DFT results

With transition-state theory on optB88-vdW//r2SCAN+rVV10, we obtain for the reaction Mo(NMe2)3* + H2 → MoH(NMe2)2* + HNMe2 on amorphous WO3 with 4.1 OH per nm² (a model of tungsten's native oxide), carrying the product of O-H* + Mo(NMe2)4 → O-Mo(NMe2)3* + HNMe2 (1.46 nm² cell, gas at 10 Pa) (remark: not checked against measurements; one patch of a glass that a learned potential made; the precursor's own reaction is doubtful) an Arrhenius activation energy referenced to the adsorbed state at 250 °C of 0.98 eV, a base-10 logarithm of the unimolecular rate constant from the adsorbed state in s⁻¹ at 250 °C of 0.4, a lg(k_rev/s⁻¹), T = 250 °C of 4.7, an EA (Arrhenius) for volatile product desorption at 250 °C of 1.14 eV, a log10(k_des/s⁻¹) of the gaseous product at 250 °C of 6.3 and a log10 of the reaction probability per impingement at T = 250 °C of -12.1. Calculations on the reaction O-H* + Ru(PhEt)(Et-chd) → O-Ru(PhEt)(Et-chd·H)* (Ru(PhEt)(Et-chd) = (1-ethyl-1,4-cyclohexadiene)(ethylbenzene)ruthenium) on (101)-oriented α-cristobalite SiO2 with single ≡Si–OH groups at a surface concentration of 4.9 nm⁻² (lateral cell area 1.63 nm², under 10 Pa of gas) with transition-state theory on r2SCAN+rVV10 (remark: this method missed its lab check on sticking probabilities; a lower path may exist) yield an Arrhenius activation energy referenced to the adsorbed state at 250 °C of 1.00 eV, a log10 of the pre-exponential factor for the reaction from the adsorbed state in s⁻¹ at 250 °C of 12.5, a base-10 logarithm of the unimolecular rate constant from the adsorbed state in s⁻¹ at 250 °C of 2.9, a lg(k_rev/s⁻¹), T = 250 °C of 7.9 and a log10 of the gross forward rate per site in s⁻¹ at 250 °C, not corrected for the reverse reaction of -3.2. Calculations on the reaction [C4H9S]* + Mo(MeCp)(CO)2(NO) → [C4H9S]Mo(MeCp)(CO)(NO)* + CO (Mo(MeCp)(CO)2(NO) = dicarbonyl(methylcyclopentadienyl)(nitrosyl)molybdenum) at a full inhibitor layer of butanethiol (bound by BuSH → C4H9S* + ½ H2; 5.6 per nm²) on bare (100) face of TiN (lateral cell area 1.78 nm², under 10 Pa of gas) with transition-state theory on rev-vdW-DF2//r2SCAN+rVV10 (remark: not checked against measurements; from a constrained structure, not a true saddle; the reference layer relaxed to a lower form; with estimated vibrations) yield an Arrhenius activation energy referenced to the adsorbed state at 250 °C of 4.58 eV and a base-10 logarithm of the unimolecular rate constant from the adsorbed state in s⁻¹ at 250 °C of -33.7. Calculations on the reaction O-H* + MoO2Cl2 → O-MoO2Cl* + HCl at a full inhibitor layer of pinacolborane (bound by HBpin + H* → BC6H12O2* + H2; 2.7 per nm²), less one molecule per cell, on amorphous Al2O3 with 7.2 OH per nm² (1.11 nm² cell, gas at 10 Pa) with transition-state theory on r2SCAN+rVV10 (remark: not checked against measurements; one patch of a glass that a learned potential made; the slab has a lower form; with estimated vibrations) yield an Arrhenius activation energy referenced to the adsorbed state at 400 °C of 0.91 eV, a log10 of the pre-exponential factor for the reaction from the adsorbed state in s⁻¹ at 400 °C of 13.2, a base-10 logarithm of the unimolecular rate constant from the adsorbed state in s⁻¹ at 400 °C of 6.4 and a log10 of the reaction probability per impingement at T = 400 °C of -1.1. Calculations on the reaction Ge-H* + Hf(NEtMe)4 → Ge-Hf(NEtMe)3* + HNEtMe (Hf(NEtMe)4 = tetrakis(ethylmethylamido)hafnium) on Si0.5Ge0.5(100)-(2×1) slab with one H adsorbed on each atom of the surface dimers (lateral cell area 1.22 nm², under 10 Pa of gas) with transition-state theory on ωB97M-V//r2SCAN+rVV10 (remark: r2SCAN+rVV10 missed its lab check on sticking probabilities; crowded by its periodic images; one random arrangement of the alloy) yield an Arrhenius activation energy referenced to the adsorbed state at 250 °C of 0.57 eV, a base-10 logarithm of the unimolecular rate constant from the adsorbed state in s⁻¹ at 250 °C of 7.5, a lg(k_rev/s⁻¹), T = 250 °C of 9.7 and a log10 of the reaction probability per impingement at T = 250 °C of -3.1. Calculations on the reaction [C4H9S]* + MoCl5 → Cl* + [C4H9S]MoCl4 at a full inhibitor layer of butanethiol (bound by BuSH → C4H9S* + ½ H2; 6.5 per nm²), less one molecule per cell, on bare (110) face of NiAl (lateral cell area 0.92 nm², under 10 Pa of gas) with transition-state theory on r2SCAN+rVV10 (remark: not checked against measurements; a lower path may exist; each molecule is taken to wait as the bound ion; from a constrained structure, not a true saddle; the adsorbed precursor is ionized, so this holds only at about one per cell; the reference layer relaxed to a lower form; the top may be a constrained point on the way into the layer; with estimated vibrations) yield an Arrhenius activation energy referenced to the adsorbed state at 400 °C of 1.33 eV, a log10 of the pre-exponential factor for the reaction from the adsorbed state in s⁻¹ at 400 °C of 12.2 and a base-10 logarithm of the unimolecular rate constant from the adsorbed state in s⁻¹ at 400 °C of 2.2. Calculations on the reaction Hf(NMe2)4 → HfC8H24N4(H)* (in which the surface's O-H bond parts, with what it took from the surface in brackets; Hf(NMe2)4 = tetrakis(dimethylamido)hafnium) at a full inhibitor layer of 1-hexyne (bound by BuCCH + OH* → C6H9* + H2O; 5.0 per nm²) on amorphous HfO2 film surface with an areal OH density of 6.7/nm² (lateral cell area 1.19 nm², under 10 Pa of gas) with transition-state theory on rev-vdW-DF2//r2SCAN+rVV10 (remark: not checked against measurements; a higher saddle may lie on the way; an unconfirmed saddle; one patch of a glass that a learned potential made; the inhibitors move aside, over an unknown barrier; with estimated vibrations) yield an Arrhenius activation energy referenced to the adsorbed state at 250 °C of 3.00 eV, a base-10 logarithm of the unimolecular rate constant from the adsorbed state in s⁻¹ at 250 °C of -19.0 and a log10 of the gross forward rate per site in s⁻¹ at 250 °C, not corrected for the reverse reaction of -30.2. Calculations on the reaction O-[C3H9Si]* + HfCl4 → O-HfCl3* + [C3H9Si]Cl at a full inhibitor layer of (dimethylamino)trimethylsilane (bound by SiMe3(NMe2) + H* → SiC3H9* + C2H7N; 3.0 per nm²) on hydroxylated monoclinic ZrO2(-111), with 4.5 bridging OH per nm² (1.33 nm² cell, gas at 10 Pa) with transition-state theory on rev-vdW-DF2//r2SCAN+rVV10 (remark: not checked against measurements; from a constrained structure, not a true saddle; the top may be a constrained point on the way into the layer; with estimated vibrations) yield an Arrhenius activation energy referenced to the adsorbed state at 250 °C of 0.98 eV, a base-10 logarithm of the unimolecular rate constant from the adsorbed state in s⁻¹ at 250 °C of 1.1 and a log10 of the reaction probability per impingement at T = 250 °C of -13.6. With transition-state theory on rev-vdW-DF2//r2SCAN+rVV10, we obtain for the reaction C4H4N* + H2 → pyrrole + H* at a full inhibitor layer of pyrrole (bound by pyrrole → C4H4N* + ½ H2; 4.7 per nm²) on bare W(110) (1.48 nm² cell, gas at 10 Pa) (remark: r2SCAN+rVV10 missed its lab check on layers' densities and losses; a barrierless path may exist; a lower path may exist; the saddle may be that of another motion) an Arrhenius activation energy referenced to the adsorbed state at 250 °C of 1.03 eV, a base-10 logarithm of the unimolecular rate constant from the adsorbed state in s⁻¹ at 250 °C of 3.9, a lg(k_rev/s⁻¹), T = 250 °C of -4.3 and a log10 of the reaction probability per impingement at T = 250 °C of -10.9. With transition-state theory on optB88-vdW//r2SCAN+rVV10, we obtain for the reaction Ru(EtCp)2 → C14H17Ru* + H* (by C-H scission; Ru(EtCp)2 = bis(ethylcyclopentadienyl)ruthenium) at a full inhibitor layer of aniline (bound by aniline → C6H6N* + ½ H2; 3.9 per nm²), less one molecule per cell, on clean Cu(100) surface (lateral cell area 1.01 nm², under 10 Pa of gas) (remark: not checked against measurements; crowded by its periodic images; the inhibitors move aside, over an unknown barrier; with estimated vibrations) an Arrhenius activation energy referenced to the adsorbed state at 250 °C of 1.29 eV and a base-10 logarithm of the unimolecular rate constant from the adsorbed state in s⁻¹ at 250 °C of 1.3. With transition-state theory on rev-vdW-DF2//r2SCAN+rVV10, we obtain for the reaction C7H5O* + H2 → benzaldehyde + H* at a full inhibitor layer of benzaldehyde (bound by benzaldehyde → C7H5O* + ½ H2; 2.5 per nm²) on bare Ru(0001) (1.57 nm² cell, gas at 10 Pa) (remark: r2SCAN+rVV10 missed its lab check on layers' densities and losses; includes a rearrangement of the surface) an Arrhenius activation energy referenced to the adsorbed state at 250 °C of 0.04 eV and a base-10 logarithm of the unimolecular rate constant from the adsorbed state in s⁻¹ at 250 °C of 12.3. With transition-state theory on r2SCAN+rVV10, we obtain for the reaction [C2H3O2]* + HfCl4 → Cl* + [C2H3O2]HfCl3* at a full inhibitor layer of acetic acid (bound by AcOH → C2H3O2* + ½ H2; 6.8 per nm²) on clean Co(0001) surface (lateral cell area 1.47 nm², under 10 Pa of gas) (remark: not checked against measurements; from a constrained structure, not a true saddle; the top may be a constrained point on the way into the layer; with estimated vibrations) an Arrhenius activation energy referenced to the adsorbed state at 250 °C of 0.19 eV, a log10 of the pre-exponential factor for the reaction from the adsorbed state in s⁻¹ at 250 °C of 12.1, a base-10 logarithm of the unimolecular rate constant from the adsorbed state in s⁻¹ at 250 °C of 10.2, a lg(k_rev/s⁻¹), T = 250 °C of 1.1 and a log10 of the gross forward rate per site in s⁻¹ at 250 °C, not corrected for the reverse reaction of 0.2. Calculations on the reaction N-H* + HfCp(NMe2)3 → N-Hf(C5H5)(NMe2)2* + HNMe2 (HfCp(NMe2)3 = (cyclopentadienyl)tris(dimethylamido)hafnium) on (2×1)-reconstructed Si(100) with each dimer capped by one NH2 and one H (NH2 groups all on the same side of the row) (lateral cell area 1.18 nm², under 10 Pa of gas) with transition-state theory on HSE06-D3(BJ)//r2SCAN+rVV10 (remark: r2SCAN+rVV10 missed its lab check on sticking probabilities) yield an Arrhenius activation energy referenced to the adsorbed state at 250 °C of 0.47 eV, a base-10 logarithm of the unimolecular rate constant from the adsorbed state in s⁻¹ at 250 °C of 5.9, a lg(k_rev/s⁻¹), T = 250 °C of 8.3 and a log10 of the reaction probability per impingement at T = 250 °C of -6.6. Calculations on the reaction O-H* + Zr(NMe2)4 → O-Zr(NMe2)3* + HNMe2 (Zr(NMe2)4 = tetrakis(dimethylamido)zirconium) on non-crystalline RuO2 skin on Ru(0001) carrying 3.8 OH groups per nm² (native oxide of ruthenium, modelled) (lateral cell area 1.57 nm², under 10 Pa of gas) with transition-state theory on optB88-vdW//r2SCAN+rVV10 (remark: r2SCAN+rVV10 missed its lab check on sticking probabilities; includes a change of the surface's moments; includes a rearrangement of the surface; its electronic state is in doubt; one patch of a glass that a learned potential made) yield an Arrhenius activation energy referenced to the adsorbed state at 250 °C of 0.08 eV and a base-10 logarithm of the unimolecular rate constant from the adsorbed state in s⁻¹ at 250 °C of 12.1. With transition-state theory on rev-vdW-DF2//r2SCAN+rVV10, we obtain for the reaction MoO2Cl2 → MoO2Cl2* (between the inhibitors) at a full inhibitor layer of CF3C2H4SH (bound by CF3C2H4SH → C3H4SF3* + ½ H2; 5.9 per nm²), less one molecule per cell, on clean Mo(110) surface (lateral cell area 1.54 nm², under 10 Pa of gas) (remark: not checked against measurements; from a constrained structure, not a true saddle; the reference layer relaxed to a lower form; the top may be a constrained point on the way into the layer; with estimated vibrations) an Arrhenius activation energy referenced to the adsorbed state at 400 °C of 0.79 eV, a base-10 logarithm of the unimolecular rate constant from the adsorbed state in s⁻¹ at 400 °C of 6.2, a lg(k_rev/s⁻¹), T = 400 °C of -8.6 and a log10 of the reaction probability per impingement at T = 400 °C of -8.9. With transition-state theory on r2SCAN+rVV10, we obtain for the reaction Si-H* + Ru(EtCp)2 → Si-Ru(EtCp)* + EtCpH (Ru(EtCp)2 = bis(ethylcyclopentadienyl)ruthenium) on β-Si3N4(0001) (surface groups per nm²: 6.0 Si-H, 6.0 NH) (lateral cell area 1.50 nm², under 10 Pa of gas) (remark: this method missed its lab check on sticking probabilities) an Arrhenius activation energy referenced to the adsorbed state at 250 °C of 2.63 eV, a log10 of the pre-exponential factor for the reaction from the adsorbed state in s⁻¹ at 250 °C of 12.6, a base-10 logarithm of the unimolecular rate constant from the adsorbed state in s⁻¹ at 250 °C of -12.8, a lg(k_rev/s⁻¹), T = 250 °C of 8.7 and a log10 of the reaction probability per impingement at T = 250 °C of -24.0. With transition-state theory on optB88-vdW//r2SCAN+rVV10, we obtain for the reaction Hf(NMe2)4 → C8H23HfN4* + H* (by C-H scission, on the surface's metal atoms; Hf(NMe2)4 = tetrakis(dimethylamido)hafnium) on bare β-Mo2N(001) (lateral cell area 1.44 nm², under 10 Pa of gas) (remark: r2SCAN+rVV10 missed its lab check on sticking probabilities; its electronic state is in doubt; r2SCAN+rVV10's magnetism here may be an artefact; the slab has a lower form) an Arrhenius activation energy referenced to the adsorbed state at 250 °C of 0.51 eV, a base-10 logarithm of the unimolecular rate constant from the adsorbed state in s⁻¹ at 250 °C of 7.9, a lg(k_rev/s⁻¹), T = 250 °C of 5.0 and a log10 of the reaction probability per impingement at T = 250 °C of 0.0. Calculations on the reaction O-[C6H11]* + Hf(NMe2)4 → O-Hf(NMe2)3* + [C6H11]NMe2* (Hf(NMe2)4 = tetrakis(dimethylamido)hafnium) at a full inhibitor layer of 3-hexyne (bound by hexyne + H* → C6H11*; 2.8 per nm²) on wz-CoO(0001) with 5.7 bridging OH nm⁻², as a model of the native oxide on cobalt (lateral cell area 1.40 nm², under 10 Pa of gas) with transition-state theory on optB88-vdW//r2SCAN+rVV10 (remark: not checked against measurements; from a constrained structure, not a true saddle; other bonds change too; this method nearly closes the oxide's gap; with estimated vibrations) yield an Arrhenius activation energy referenced to the adsorbed state at 250 °C of 3.87 eV, a base-10 logarithm of the unimolecular rate constant from the adsorbed state in s⁻¹ at 250 °C of -27.3 and a log10 of the reaction probability per impingement at T = 250 °C of -39.8. Calculations on the reaction [C6H6N]* + HfCl4 → Cl* + [C6H6N]HfCl3 at a full inhibitor layer of aniline (bound by aniline → C6H6N* + ½ H2; 3.0 per nm²) on bare Rh(111) (0.99 nm² cell, gas at 10 Pa) with transition-state theory on optB88-vdW//r2SCAN+rVV10 (remark: not checked against measurements; from a constrained structure, not a true saddle; its electronic state is in doubt; r2SCAN+rVV10's magnetism here may be an artefact; with estimated vibrations) yield an Arrhenius activation energy referenced to the adsorbed state at 250 °C of 0.47 eV, a base-10 logarithm of the unimolecular rate constant from the adsorbed state in s⁻¹ at 250 °C of 8.5, a lg(k_rev/s⁻¹), T = 250 °C of 5.5 and a log10 of the reaction probability per impingement at T = 250 °C of -0.6.